Calculations on Ca2YSbO6 in P21/c with DD-r²SCANH with spin-orbit coupling yield a calculated bandgap of 7.22 eV.